r2SCAN meta-GGA predicts that the (100) face of Cd$_2$SeTe (P4/nmm, #129) (4.2 Å thick) has a γ$_{surf}$ of 0.30 J/m2.

PET-MAD-S 1.6 (machine-learned potential) gives Ga$_3$Al$_5$As$_6$Sb$_2$ (R3m, #160) an elastic stiffness c44 of 32.75 GPa, a Poisson's ratio (Voigt–Reuss–Hill average) of 0.252 and an empirically estimated Vickers hardness of 5.489 GPa.

HISS predicts that Cr replacing Sc in 2H-ScCuO$_2$ (P6$_3$/mmc, #194) (12.5% Cr doping) has a theoretical largest E$_g$ near the Fermi energy of 4.247 eV, a theoretical gap between the highest occupied and lowest unoccupied levels of 4.247 eV, a total spin moment per cell of 3 μB and a maximum atom-resolved spin moment of 2.677 μB. In experiments on undoped ScCuO2 (phase not stated), the band gap is 3.5 eV.

DFT (PBEsol) predicts that In$_4$GaTe$_3$Se$_2$ (R3m, #160) has a formation enthalpy of -0.32 eV per atom.